Calculated properties

Crystal  Symmetry  Theory  Result
CrYSi$_{2}$  Cmcm  r²SCAN  average volume per atom 17.7 Å³ per atom
W$_{3}$VP$_{8}$  Cm  r²SCAN  elastic tensor component C$_{46}$ -34.0 GPa
TiAgTeO$_{6}$  C2/c  r²SCAN  mean atoms-in-molecules (AIM) charge on Ag 1.15 e; mean atoms-in-molecules (AIM) charge on Ti 2.35 e; mean atoms-in-molecules (AIM) charge on Te 3.43 e; mean atoms-in-molecules (AIM) charge on O -1.16 e
ZrPdKF$_{7}$  Pnna  r²SCAN  abs(C$_{Q}$) for Zr 18.6 MHz; highest nuclear quadrupole resonance frequency of zirconium 4.98 MHz
Y$_{2}$La$_{2}$Ca  R$\bar{3}$m  r²SCAN  Y–Y nearest-neighbor distance 3.65 Å; shortest La–Y bond length 3.67 Å; Ca–Ca nearest-neighbor distance 3.73 Å
PuNiIr  Imma  r²SCAN  occupation n_5d per Ir atom 7.9; E$_{F}$-referenced center of mass of the occupied Ir 5d partial DOS -3.12 eV
ZnTa$_{4}$SiC$_{2}$  P$\bar{6}$m2  r²SCAN  electric field gradient (EFG) V$_{zz}$ at carbon nuclei 0.05 ×10²¹ V/m²; asymmetry parameter η of the C EFG tensor 0.00
PdIr$_{3}$Hf$_{4}$  Pm  r²SCAN  L* 74; redness (a*) 1; CIELAB yellow-blue coordinate b* -2; chroma (C*$_{ab}$) 2
Sc$_{6}$Ge$_{2}$As$_{3}$Te  C2/m  r²SCAN  unscreened plasma frequency 2.78 eV; rms band velocity at the Fermi level 4.72 ×10⁵ m/s; product of electrical resistivity ρ and carrier mean free path λ 32.5 ×10⁻¹⁶ Ω m²; lowest Drude plasma frequency 2.38 eV; largest intraband plasma frequency 3.34 eV; best-axis ρλ 21.9 ×10⁻¹⁶ Ω m²
Ca$_{3}$Ba$_{2}$Si$_{7}$  P$\bar{6}$2m  r²SCAN  free-carrier plasma energy without interband screening 2.34 eV; smallest principal value of unscreened ħω_p 1.01 eV; lowest volume plasmon energy E$_{p}$ 12.27 eV; solar absorptance of an opaque sample 58 %; visible light transmittance of a 10 nm film 36 %; width of the hyperbolic region 0.20 eV
ReTe$_{2}$Cl$_{12}$  P$\bar{1}$  r2SCAN+rVV10  mean atoms-in-molecules (AIM) charge on Re 1.84 e; mean atoms-in-molecules (AIM) charge on Te 1.87 e; mean atoms-in-molecules (AIM) charge on Cl -0.46 e
InZn$_{2}$Ba$_{2}$  Cmmm  r²SCAN  Zn–Zn nearest-neighbor distance 2.54 Å; shortest Ba–Zn bond length 3.51 Å; shortest Zn–In bond length 3.53 Å
Pd$_{4}$AgO$_{8}$  R$\bar{3}$m  HSE  theoretical spin-resolved band gap (one channel) 1.98 eV
WBi$_{14}$O$_{24}$  P1  r²SCAN  occupation n_2p per O atom 5.0; oxygen 2p band centre (filled states only, valence band top at zero) -2.37 eV
C$_{10}$H$_{13}$NO$_{5}$  P$\bar{1}$  r2SCAN+rVV10  CBM effective mass 6.40 m_e
Ca$_{4}$SiP$_{4}$  P$\bar{4}$3n  r²SCAN  average volume per atom 23.2 Å³ per atom